HSE06 on r²SCAN geometries run on low-density non-crystalline InGaZnO₄ (mass density 5.24 g/cm³), O atom (bonded to 2 Ga and 1 Zn; 2.78 Å from the defect) at interstitial H (charge -1; as a hydroxyl; nearest metals Zn at 2.5 Å, In at 2.7 Å, Zn at 2.7 Å, Ga at 3.0 Å and Zn at 3.2 Å) (remark: such values missed their lab check; a learned potential made the glass; metals trap two of the electrons, and in HSE06 such forms are almost never as stable as charge +1; includes a lasting rearrangement of the glass) finished: quadrupole coupling C_Q of ¹⁷O = 4.52 MHz